Calculated properties

Within DFT (LDA), the (10-10) surface plane of RuNi (R-3m, rhombohedral) (slab thickness = 6.0 Å) (remark: doubtful: it includes the strain energy of another functional's geometry) is found to have a specific surface energy of 3.07 J m-2.

The (11-20) surface of InGaPSb (R3m) (4.3 Å film) was studied in DFT-PBE, where its specific surface energy equals 0.22 J m-2.

The (11-20) surface plane of AlB2P2As (P3m1, trigonal) (slab thickness = 3.5 Å) was studied in DFT-PBE, where its specific surface energy equals 0.63 J m-2.

The (100) surface of CeGa2Al2 (I4/mmm) (4.2 Å film) was studied in DFT-PBEsol (remark: doubtful: it includes the strain energy of another functional's geometry), where its specific surface energy equals 1.24 J m-2.

The (001) surface plane of YP (Fm-3m, cubic) (slab thickness = 11.2 Å) was studied in PET-OMat-S (machine-learned potential), where its specific surface energy equals 0.72 J m-2.

The (111) surface plane of fluorite-type CoSi2 (slab thickness = 12.3 Å) was studied in DFT (LDA) (remark: doubtful: it includes the strain energy of another functional's geometry), where its specific surface energy equals 1.78 J m-2.

Within DFT (LDA), the (100) surface plane of NaFeAs (P4/nmm, tetragonal) (slab thickness = 3.9 Å) (remark: doubtful: it includes the strain energy of another functional's geometry) is found to have a specific surface energy of 1.20 J m-2.

The (010) surface plane of Ga2InP2As (Imm2, orthorhombic) (slab thickness = 6.0 Å) was studied in DFT-PBE (remark: doubtful: it includes the strain energy of another functional's geometry), where its specific surface energy equals 0.72 J m-2.

Within PET-OMat-S (machine-learned potential), the (010) surface of Cd2ZnS2Se (Imm2) (4.1 Å film) is found to have a specific surface energy of 0.26 J m-2.

Within DFT-PBE, the (10-10) surface plane of hcp Hf (P63/mmc, hexagonal) (slab thickness = 5.5 Å) (remark: doubtful: it includes the strain energy of another functional's geometry) is found to have a specific surface energy of 1.90 J m-2.

Within DFT-r2SCAN, the (100) surface plane of YCo2Ge2 (I4/mmm, tetragonal) (slab thickness = 7.8 Å) (remark: doubtful: it includes the strain energy of another functional's geometry) is found to have a specific surface energy of 1.96 J m-2.

The (110) surface plane of Zr2CN (P4/mmm, tetragonal) (slab thickness = 6.9 Å) was studied in DFT (LDA) (remark: doubtful: it includes the strain energy of another functional's geometry), where its specific surface energy equals 1.83 J m-2.

The (11-20) surface plane of Si5CGe4 (R3m, rhombohedral) (slab thickness = 5.6 Å) was studied in DFT-PBEsol, where its specific surface energy equals 0.83 J m-2.

Within PBE+D3, the (010) surface plane of SnGe2N4 (P21/m, monoclinic) (slab thickness = 8.1 Å) (remark: doubtful: it includes the strain energy of another functional's geometry) is found to have a specific surface energy of 1.77 J m-2.

Within vdW-DF-C09, the (11-20) surface plane of CaMgSi (P-6m2, hexagonal) (slab thickness = 6.9 Å) (remark: doubtful: it includes the strain energy of another functional's geometry) is found to have a specific surface energy of 1.15 J m-2.

Within DFT-PBEsol, the (010) surface plane of SnSi3CGe3 (Cm, monoclinic) (slab thickness = 3.8 Å) is found to have a specific surface energy of 0.89 J m-2.

The (11-20) surface plane of ordered GaP0.5Sb0.5 (P3m1, trigonal) (slab thickness = 8.3 Å) was studied in r²SCAN+D3(BJ) (remark: doubtful: it includes the strain energy of another functional's geometry), where its specific surface energy equals 0.59 J m-2.

The (100) surface plane of TiCoSi (Pnma, orthorhombic) (slab thickness = 12.1 Å) was studied in DFT (LDA), where its specific surface energy equals 3.13 J m-2.

The (110) surface plane of rock salt NbC (Fm-3m, cubic) (slab thickness = 7.9 Å) was studied in DFT-r2SCAN, where its specific surface energy equals 3.26 J m-2. In experiments on NbC (Fm-3m), the mean surface energy is 2.35 J/m².

Within DFT-PBE, the (11-20) surface plane of ordered PbSe0.5Te0.5 (R-3m, rhombohedral) (slab thickness = 6.8 Å) is found to have a specific surface energy of 0.45 J m-2.

The (110) surface plane of ZrSiO4 (I41/amd, tetragonal) (slab thickness = 9.4 Å) was studied in PET-OMAD-S (machine-learned potential), where its specific surface energy equals 1.28 J m-2.

Within DFT-PBE, the (100) surface plane of MgMnGe (P4/nmm, tetragonal) (slab thickness = 3.9 Å) is found to have a specific surface energy of 1.23 J m-2.

Within DFT-PBE, the (100) surface plane of TiW (Cmmm, orthorhombic) (slab thickness = 6.3 Å) (remark: doubtful: it includes the strain energy of another functional's geometry) is found to have a specific surface energy of 2.73 J m-2.

Within vdW-DF-cx, the (100) surface plane of ordered FeSe0.5Te0.5 (Pmmn, orthorhombic) (slab thickness = 7.8 Å) (remark: doubtful: it includes the strain energy of another functional's geometry) is found to have a specific surface energy of 0.79 J m-2.